Simulation summary

crystal  space group  system  functional  remark  result
face-centered cubic zirconium  -  titanium substitutional (TiZr), 1/27 substitution  HSE06  -  density of states within about 0.4 eV of the Fermi level 1.180 states/eV per atom
strontium gold copper germanide SrAuCuGe2  I-4m2  silicon replacing germanium (SiGe), 1/10 substitution  r2SCAN  -  substitution energy -0.04 eV
Ta-W-Mo compound TaW2Mo4  Cm  (010) surface, t_film = 7.9 Å  PBEsol  -  work function 4.24 eV
K3F2Br(100) surface  Immm  t_film = 6.4 Å  HSE06  -  theoretical smallest direct gap 4.196 eV
Hf-Ir-Pd compound Hf2IrPd  -  (001)-cut slab, ~9 Å thick, indexed on the ordered crystal's axes, outermost Ir replaced by Rh  r2SCAN  -  theoretical band gap 0.00 eV
lithium niobium oxide Li2NbO3  C2/m  (010) surface, t_film = 4.4 Å  r2SCAN  -  theoretical band gap 2.71 eV
scandium sulfide Sc2S  P6_3mc  selenium replacing sulfur (SeS), 1/8 substitution  WC  -  density of states within about 0.4 eV of the Fermi level 0.984 states/eV per atom
Y-Hf-Zr-Zn compound Y2HfZrZn12  P-6m2  -  LDA  -  density of states within about 0.4 eV of the Fermi level 0.439 states/eV per atom
Ca-Mg compound Ca3Mg4  I4/mmm  (101) surface, t_film = 11.1 Å  vdW-DF-cx  -  work function 2.40 eV
gallium aluminum telluride GaAlTe3  Cc  (010) surface, t_film = 12.6 Å  PET-OMat-S (machine-learned potential)  -  surface energy 0.26 J/m2
B5PAs2Sb2(010) surface  Imm2  t_film = 3.5 Å  MS-PBEl  doubtful  work function 4.14 eV
Zr-Mn-Pt compound ZrMnPt2  I4/mmm  -  PBEsol  -  density of states within about 0.4 eV of the Fermi level 0.680 states/eV per atom; spin polarisation near the Fermi level -44.96 %; largest spin moment on one atom 3.376 μB
Sr-Sc-Zn compound SrSc4Zn5  P4/mmm  (101) surface, t_film = 10.0 Å  BEEF-vdW  doubtful: it includes the strain energy of another functional's geometry  surface energy 1.24 J/m2
Al8NP7  P-4m2  neutral phosphorus antisite on the nitrogen site (PN), calculated in a cell of 64 atoms  r²SCAN-L  -  theoretical widest gap near the Fermi level 1.372 eV; theoretical gap between filled and empty levels 1.372 eV
TiSn3SAsSe6  Pm  pair arrangement: intermediate  BEEF-vdW  doubtful: it includes the strain energy of another functional's geometry  interaction energy of the pair (negative for attraction) -0.864 eV
RbK4F5  C2/m  (010) surface, 7.6 Å film  HSE06  -  electron affinity 0.65 eV
L10 VRh(101) surface  -  t_film = 8.7 Å  r²SCAN+rVV10  -  density of states within about 0.2 eV of the Fermi level 1.113 states/eV per atom
Zr-Co-Zn-Hg compound Zr3Co3ZnHg2  Amm2  -  HSE06  -  density of states within about 0.4 eV of the Fermi level 0.467 states/eV per atom; spin polarisation near the Fermi level 8.60 %; largest spin moment on one atom 1.904 μB
Mo3Se3I  R-3  neutral molybdenum monovacancy (VMo), calculated in a cell of 28 atoms  r2SCAN  doubtful: the average over energy may be far from the value at the Fermi level itself, and can even change the other way  density of states within about 0.4 eV of the Fermi level 0.409 states/eV per atom
B20 nickel monosilicide  P2_13  gold replacing silicon (AuSi), 1/16 substitution  AM05  -  density of states within about 0.4 eV of the Fermi level 0.333 states/eV per atom
lead strontium oxide Pb3SrO4  Cmmm  -  r2SCAN  -  volume 17.6 Å³/atom
Co-Pd compound Co5Pd  P-3m1  (10-10) surface, t_film = 8.8 Å  PBEsol  -  surface energy 2.46 J/m2
Fe2TiO5 (ferric titanate)  C2/c  zirconium replacing titanium (ZrTi), 1/4 substitution  PBEsol  -  net spin moment of the cell 0.000 μB; largest spin moment on one atom 3.413 μB
yttrium iridium rhodium germanide Y2IrRh3Ge4  C222  bismuth replacing germanium (BiGe) (next to 1 Ge and 4 Rh), 1/12 substitution  r2SCAN  -  lattice constant a 5.845 Å; lattice constant b 5.842 Å; lattice constant c 10.47 Å; mean distance from the doped site to its 5 nearest neighbours 2.663 Å; change in volume per atom 2.506 %
Mo-Co-Ni compound MoCoNi  P3m1  -  TM  -  theoretical band gap 0.00 eV
Pb3CdS2Se2  R-3m  (10-10) surface, 3.6 Å film  HSE06  -  mean distance to the nearest neighbour 2.650 Å; distance between the film's outermost nuclei 3.923 Å; shortest distance between two atoms 2.377 Å
Cs2Cd2SPo2(010) surface  C2/m  t_film = 11.8 Å  PBEsol  -  surface energy 0.29 J/m2
hafnium niobium molybdenum carbide Hf4NbMoC6  Amm2  -  mBEEF  -  density of states within about 0.4 eV of the Fermi level 0.414 states/eV per atom
Sc2O2ClBr  Pmm2  -  SevenNet-0+D3(BJ) (machine-learned potential)  -  bulk modulus 35 GPa
Al7NAs6  R3  -  revM06  -  theoretical widest gap near the Fermi level 3.664 eV; theoretical gap between filled and empty levels 3.664 eV
AgCuHgGeSe4  I-4  gallium replacing mercury (GaHg), 1/4 substitution  MACE-MPA-0 (machine-learned potential)  -  substitution energy -0.44 eV
indium titanium fluoride InTiF5  Imm2  -  PBEsol  -  lowest optical phonon at the zone centre (negative if imaginary) 20.57 cm⁻¹